First-principles data

Formula	Case	Method	Remark	Result
zincblende ZnS	H–H complex (Hᵢ–Hᵢ), most favourable atomic arrangement for each defect charge	DFT-r2SCAN	not checked against measurements	minimum principal component of the elastic dipole tensor for q = 0 (positive = expansive) 3.0 eV; second-largest principal component of the elastic dipole tensor for charge state 0 (positive if the defect expands the lattice) 3.6 eV; maximum eigenvalue of the elastic dipole tensor Pij for q = 0 (positive = expansive) 3.6 eV
a 5-atom Ag cluster on bare GaN(10-10)	unreacted with the surface	DFT-PBEsol	the same calculation in r2SCAN+rVV10 missed its lab check	energy of the heaped or upright form less the flat-lying form 0.22 eV